{"compound": "*CH3C(O)2CHC(CH3)O → *CH3C(O)2CHC(CH2)O + *H over Rh(100)", "method": "RPBE//rev-vdW-DF2", "activation energy from the adsorbed reactant [eV]": 0.31}
{"compound": "amorphous Ga-Zn oxide (Ga:Zn = 2:1)", "system": "Ga atom (bonded to 4 O; 3.49 Å from the defect) at interstitial H (charge -1; as a hydroxyl; nearest metals Ga at 2.4 Å, Ga at 2.6 Å, Ga at 2.9 Å, Zn at 3.0 Å and Ga at 3.1 Å)", "method": "DFT-r2SCAN", "remark": "such values missed their lab check; a learned potential made the glass; metals trap two of the electrons", "⁷¹Ga quadrupole coupling C_Q (eQV_zz/h) [MHz]": -17.5, "EFG asymmetry parameter η": 0.79}
{"compound": "nitrogen incorporated in place of oxygen in an amorphous Ga-Zn-O network (Ga-to-Zn ratio of 5 to 1)", "system": "O site, d(O–Ga) = 1.81, 1.92 Å and d(O–Zn) = 2.02 Å in the pristine structure, EF = E_CBM, chemical potentials from ½N2 and ½O2", "method": "HSE06 (relaxed in HSE06)", "remark": "a learned potential made the glass; not checked against measurements, and a related check on crystals missed; one site in one model", "formation energy of the defect in the +1 charge state [eV]": 6.04, "formation energy of the defect in the 0 charge state [eV]": 4.48, "formation energy of the defect in the -1 charge state [eV]": 2.94}
{"compound": "β-Ga2O3", "system": "calcium atom occupying a gallium lattice site paired with a nitrogen atom occupying an oxygen lattice site, charge +3, spin 1/2, on the O site with 3 Ga at a mean 1.91 Å and the Ga site with 6 O at a mean 2.00 Å, about C1 symmetry, nucleus: Ga with 4 O at 1.77 to 2.02 Å, 2.6 Å from the atom with the most spin", "method": "DD-PBE0 on HSE06 geometries", "remark": "the isotropic part lacks core polarization", "⁶⁹Ga isotropic hyperfine coupling [MHz]": 59.7, "dipolar hyperfine coupling T(⁶⁹Ga) (A∥ = A_iso + 2T) [MHz]": 5.60}
{"compound": "2H-MoS2", "system": "carbon atom occupying a sulfur lattice site paired with a fluorine atom occupying a sulfur lattice site, 2H polytype, at the measured lattice, charge -1, Cs symmetry, local vibrational mode: the 2nd highest of 4", "method": "DFT-PBEsol", "harmonic vibrational frequency [cm-1]": 639}
{"compound": "HfO2", "space_group": "Pca21", "system": "Si on Hf's site next to a vacancy of O, charge +1, spin 1/2, on the O site with 4 Hf at a mean 2.18 Å, about C1 symmetry, nucleus: Hf with 6 O at 2.02 to 2.26 Å, with the most spin", "method": "PBEsol on HSE06 geometries", "remark": "the electron may be partly the host's own", "∫(ρ↑ − ρ↓) dV over the atom's Voronoi cell [electrons]": 0.284}
{"compound": "OH-terminated α-Al2O3(0001) with a bridging-OH coverage of 15.3 per nm²", "system": "reaction O-H* + O-WCl4* → (O)2WCl3* + HCl (later ligand exchange; following O-H* + WCl5 → O-WCl4* + HCl; the grafted W is bonded to one O of the surface), lateral cell area of 1.37 nm²", "method": "rev-vdW-DF2//r2SCAN+rVV10", "remark": "not checked against measurements", "reaction energy including product desorption, at the best site found [eV]": 0.15}
{"compound": "4H-SiC", "system": "beryllium atom occupying a silicon lattice site paired with a magnesium atom occupying a silicon lattice site, both on k sites of Si, spin moment 0 μB in charge state -2 and 1 μB in charge state -3, metastable in charge state -3", "method": "HISS", "remark": "the spin is unsure; a lower electronic state was found; the pair isn't bound at some charges; such values missed their lab check", "vertical luminescence energy for conduction-band electron capture, initial defect charge -2 [eV]": 1.05, "vertical excitation energy from the defect level to the CBM, initial charge state -3 [eV]": 2.58, "vertical emission energy for radiative hole capture at charge state -3 [eV]": 1.10, "E_abs for hole photoemission to the valence band from q = -2 (vertical) [eV]": 2.64}
{"compound": "alpha-quartz SiO2", "system": "zirconium atom occupying a silicon lattice site paired with a missing oxygen atom, most stable geometry for each charge state", "method": "DD-r2SCAN", "remark": "not checked against measurements", "(-/0) thermodynamic transition level above the valence band edge [eV]": 8.45, "linear pressure coefficient of ε(0/-1) − E_VBM [meV/GPa]": 15, "pressure coefficient of EC − ε(0/-1) [meV/GPa]": 114}
{"compound": "monoclinic ZrO2", "space_group": "P2_1/c, #14", "system": "chlorine atom occupying an oxygen lattice site paired with a silicon atom occupying a zirconium lattice site, charge 0, spin 1/2, on the O site with 3 Zr at a mean 2.09 Å, about C1 symmetry, nucleus: O with 4 Zr at 2.14 to 2.30 Å, 3.83 Å from the atom with the most spin", "method": "DFT-HSE06", "remark": "this charge is never the stable one", "principal component of A(¹⁷O) with the smallest absolute value [MHz]": 2.05, "¹⁷O principal hyperfine coupling constant (middle by magnitude) [MHz]": 2.36, "largest-magnitude principal value of the ¹⁷O hyperfine tensor [MHz]": -7.00, "core contribution to the ¹⁷O Fermi contact term [MHz]": 1.92}
{"compound": "GaSb (space group F-43m) doped with C to 1.1×10²¹ cm⁻³ (6.25% substitution of Sb)", "system": "neutral dopants in a periodic supercell, undoped r2SCAN+rVV10 lattice parameters", "method": "DFT-r2SCAN", "remark": "the same calculation in HSE06 missed its lab check", "spin-orbit correction to the optical mass of the rigid-band host at equal hole concentration [%]": 29}
{"compound": "a-GaZnO (Ga:Zn = 1:2)", "system": "24 Ga atoms, undefected host, quenched structure no. 6", "method": "HSE06 on r2SCAN geometries", "remark": "such values missed their lab check; a learned potential made the glass", "average absolute nuclear quadrupole coupling constant C_Q of ⁷¹Ga across all sites [MHz]": 16.3, "average absolute ⁷¹Ga NQCC (C_Q) across the 20 sites bonded to 4 O atoms [MHz]": 16.0, "average absolute ⁷¹Ga NQCC (C_Q) across the 4 sites bonded to 5 O atoms [MHz]": 18.0}
{"compound": "polar orthorhombic (Pca21) Hf0.5Zr0.5O2 with Ga on 6.25% of the cation sites and P on 6.25% of the cation sites", "system": "stress-free, one quasi-random Hf14Zr14Ga2P2O64 cell", "method": "DFT-r2SCAN", "remark": "not checked against measurements", "orientationally averaged ε∞": 4.67}
{"compound": "H-passivated Ge(100)-(2×1), each dimer atom bonded to one H", "system": "reaction Ge-H* + AlCl3 → Ge-Cl* + AlHCl2 (ligand's swap with surface hydrogen), lateral cell area of 1.28 nm²", "method": "rev-vdW-DF2//r2SCAN+rVV10", "remark": "not checked against measurements", "adsorption energy before reaction (negative if bound) [eV]": -0.79, "energy of the separated products relative to the separated reactants [eV]": 0.59, "reaction energy excluding product desorption (separated reactants to adsorbed products) [eV]": -0.34, "energy of desorption of the gaseous product [eV]": 0.93}
{"compound": "a-InGaO (In:Ga = 1:2)", "system": "O atom (bonded to 3 In at 2.05 to 2.09 Å), undefected host, quenched structure no. 8", "method": "HSE06 on r2SCAN geometries", "remark": "such values missed their lab check; a learned potential made the glass", "¹⁷O QCC (C_Q) [MHz]": 5.60}
{"compound": "amorphous In-Ga-Zn oxide (In:Ga:Zn = 10:1:1)", "system": "Ga atom (bonded to 4 O; to 5 O without the defect; 3.19 Å from the defect) at interstitial H (charge -1; as a hydroxyl; nearest metals In at 2.4 Å, In at 2.5 Å, In at 2.7 Å, In at 2.9 Å and Ga at 3.2 Å)", "method": "LAK on r2SCAN geometries", "remark": "such values missed their lab check; a learned potential made the glass; it may ionize in a larger cell; metals trap two of the electrons, and in HSE06 such forms are almost never as stable as charge +1; includes a lasting rearrangement of the glass", "⁷¹Ga quadrupole coupling C_Q (eQV_zz/h) [MHz]": 29.3}
{"compound": "C", "space_group": "Fd-3m", "system": "Ga on C's site, charge +1, spin 1, about C3v symmetry, nucleus: C with 4 C at 1.52 to 1.55 Å, 2.34 Å from the atom with the most spin, mean of 3 alike", "method": "r2SCAN on HSE06 geometries", "remark": "probably depends on the cell's size; in a test radical the isotropic part was over 25% off the all-electron value", "¹³C isotropic hyperfine parameter a_iso [MHz]": 6.01, "axial component b of the carbon-13 hyperfine tensor (A∥ = a + 2b) [MHz]": 2.01}
{"compound": "near-interface N_O with added H in a-SiO2/a-InGaZnO4 (model 2)", "system": "depth in a-InGaZnO4 = 3.5 Å, relative to interface 2", "method": "HISS", "remark": "one site in one model; includes a wider rearrangement of the stack; an unsure charge correction; its depth differs with its charge; the passivant doesn't stay bonded at the defect; not checked against measurements", "E_bind of H (isolated-atom reference, positive = stable against loss of the atom), same charge +5 with and without the atom [eV]": 3.87, "E_bind of H (isolated-atom reference, positive = stable against loss of the atom), same charge +4 with and without the atom [eV]": 4.05, "binding energy Eb referenced to an isolated H atom, positive for a bound state, for the Fermi level at the valence band maximum of amorphous InGaZnO4 [eV]": 5.33}
{"compound": "rearrangement cyclo[C(CF3)CHC(CF3)OSiO]* → SiOC(CF3)(CHC(CF3)(O))* on Ir (111)", "method": "RPBE//rev-vdW-DF2", "activation energy from the adsorbed reactant [eV]": 0.82}
{"compound": "Ta", "space_group": "P4_2/mnm, #136", "system": "hydrogen diffusing interstitially", "method": "DFT-r2SCAN", "remark": "this method missed its lab check on activation energies", "migration energy Em along [001] excluding zero-point energy [eV]": 0.49, "migration energy Em along [001] including zero-point energy [eV]": 0.47}
{"compound": "reactant complex of the gas-phase ligand exchange Co(acac)2 + AlH(CH3)2 → CoH(acac) + Al(acac)(CH3)2", "system": "quartet; acac: acetylacetonate", "method": "PW6B95-D3(BJ)//ωB97X-D3(BJ)", "remark": "not checked against measurements", "relative enthalpy at 298 K (vs. separated reactants) [kJ mol⁻¹]": -99.3}
{"compound": "β-Si3N4(0001) surface terminated with 6.0 NH2 and 6.0 NH per nm²", "system": "band of the symmetric Mo-Cl stretch of Cl bonded to Mo (one mode per cell) at the reacting site after the step N-H* + MoCl5 → N-MoCl4* + HCl, A_cell = 1.5 nm²", "method": "r2SCAN+rVV10", "remark": "not checked against measurements; other bonds also changed, which the equation doesn't show; the product may have lower forms; less sure, as it couples to atoms that were held", "infrared intensity per cell for polarization perpendicular to the surface [km/mol]": 9.6}
{"compound": "bare TiN(100) surface", "system": "one impact of a neutral 50 eV Ar atom, incident at 30° from the normal, on a line that passes 0.06 Å from N at the top and 1.98 Å from Ti 0.2 Å below the top, slab at 0 K, depths below the host's highest atom, negative above it", "method": "r2SCAN molecular dynamics", "remark": "one trajectory, not a mean", "potential energy change at 26.3 fs [eV]": 18.48, "potential energy change at 27.5 fs [eV]": 19.57, "potential energy change at 62.8 fs [eV]": 31.89, "potential energy change at 150.7 fs [eV]": 24.05, "potential energy change at 193.5 fs [eV]": 19.20, "potential energy change at 219.7 fs [eV]": 20.17}
{"compound": "amorphous In-Ga-Zn-O (In:Ga:Zn = 1:4:1)", "system": "O atom (bonded to 3 Ga; 3.49 Å from the defect) at interstitial H (charge -1; as a hydroxyl; nearest metals Ga at 2.5 Å, Ga at 2.7 Å, In at 2.7 Å, In at 2.7 Å and Zn at 2.8 Å)", "method": "LAK on r2SCAN geometries", "remark": "such values missed their lab check; a learned potential made the glass; metals trap two of the electrons, and in HSE06 such forms are almost never as stable as charge +1; includes a lasting rearrangement of the glass", "¹⁷O QCC (C_Q) [MHz]": 5.60}